DFT results

| Crystal | Symmetry | Case | Theory | ΔE_Q(Au) [mm/s] | Electric field gradient V_zz at Au [×10²¹ V/m²] | EFG asymmetry (Au) |
|---|---|---|---|---|---|---|
| PtAg4Au | P4/mmm | 197Au Mössbauer spectrum | r2SCAN meta-GGA | 0.65 | 6.12 | 0.00 |